Simulation summary

crystal	space group	case	functional	remark	top zone-centre optical mode [cm⁻¹]
Al3BN2P2	P-4m2	+0.8% biaxial strain in the (001) plane	LDA	without LO-TO splitting	726
tetragonal YPdAl<sub>5</sub>	P4/mmm, tetragonal	-	PBEsol	without LO-TO splitting	330
BiSbTe2Br2	Pm	-	r2SCAN+D3(BJ)	without LO-TO splitting	179
HfZr3Mo4N4	I4mm	-	PBEsol	without LO-TO splitting	579
monoclinic BaC<sub>2</sub>N<sub>2</sub>Se<sub>2</sub>	C2/c, monoclinic	-	r2SCAN	without LO-TO splitting	2089
tetragonal ordered Ta<sub>0.5</sub>Nb<sub>0.5</sub>Ru<sub>3</sub>	P4/mmm, tetragonal	-	HSE06	without LO-TO splitting	216
trigonal Ga<sub>6</sub>Se<sub>5</sub>S	P3m1, trigonal	+0.8% uniaxial strain parallel to [1-100]	r2SCAN+D3(BJ)	without LO-TO splitting	329
rhombohedral CoNiGeSi<sub>3</sub>	R3m, rhombohedral	-	SevenNet-l3i5 (machine-learned potential)	without LO-TO splitting	363
cubic Ba<sub>2</sub>RuH<sub>6</sub>	Fm-3m, cubic	-	r2SCAN	without LO-TO splitting	1724
orthorhombic Rb<sub>2</sub>CdO<sub>2</sub>	Ibam, orthorhombic	-	r2SCAN	without LO-TO splitting	429
trigonal Rh<sub>3</sub>CuGa<sub>2</sub>	P-3m1, trigonal	-	PBEsol	without LO-TO splitting	246
rhombohedral ordered In<sub>0.6</sub>Al<sub>0.4</sub>P<sub>0.6</sub>As<sub>0.4</sub>	R3m, rhombohedral	external pressure of 1.5 GPa	r2SCAN	without LO-TO splitting	448
cubic NbNi<sub>3</sub>	Pm-3m, cubic	-	PBEsol	without LO-TO splitting	246
tetragonal CuAlSnSe<sub>4</sub>	I-4, tetragonal	-1% biaxial strain parallel to (001)	r2SCAN	without LO-TO splitting	354
omega-phase titanium	-	+1.5% uniaxial strain parallel to [0001]	HSE06	without LO-TO splitting	245
Ta4CuPtAl4	Amm2	-	HSE06	without LO-TO splitting	361
tetragonal Ga<sub>2</sub>Al<sub>4</sub>P<sub>3</sub>Sb<sub>3</sub>	P-4m2, tetragonal	-	PET-MAD-S 1.6+D3(BJ) (machine-learned potential)	without LO-TO splitting	417
PtCu2Al4	Cmmm	-	r2SCAN	without LO-TO splitting	379
Mg4AuCu3	P4/mmm	-	PBEsol	without LO-TO splitting	292
orthorhombic Cs<sub>2</sub>VI<sub>3</sub>F	Immm, orthorhombic	ε = +3% along [010], all other strain components zero	r2SCAN	without LO-TO splitting	250
trigonal zinc diphosphide	P-3m1, trigonal	-	r2SCAN+rVV10	without LO-TO splitting	380
monoclinic Al<sub>4</sub>N<sub>3</sub>P	Cm, monoclinic	-	HSE06	without LO-TO splitting	666
trigonal ordered AlSe<sub>0.5</sub>S<sub>0.5</sub>	P3m1, trigonal	-	r2SCAN+D3(BJ)	without LO-TO splitting	483
tetragonal SrRhGe<sub>3</sub>	I4mm, tetragonal	-	HSE06	without LO-TO splitting	240
TaTi2Al4	I4/mmm	-	PET-OMAD-S (machine-learned potential)	without LO-TO splitting	444
trigonal AgZn<sub>2</sub>	P-3m1, trigonal	-	r2SCAN	without LO-TO splitting	185
Ag2HgSnS3Se	Cm	+1% uniaxial strain along [010]	PET-MAD-S 1.6 (machine-learned potential)	without LO-TO splitting	318
tetragonal Sc<sub>2</sub>Au<sub>2</sub>CdCu	I4/mmm, tetragonal	-	r2SCAN	without LO-TO splitting	259
orthorhombic ordered SnPbS<sub>0.5</sub>SeTe<sub>0.5</sub>	Pmm2, orthorhombic	-	LDA	without LO-TO splitting	187
Mn2AlB2 MAB phase	Cmmm	+3% biaxial strain in the (001) plane, other dimensions held	PBEsol	without LO-TO splitting	843
Heusler NbRu<sub>2</sub>Al	-	-1.6% uniaxial strain parallel to [001]	HSE06	without LO-TO splitting	326
orthorhombic lutetium monosilicide	Cmcm, orthorhombic	in the unit cell of HfSi	r2SCAN	without LO-TO splitting	432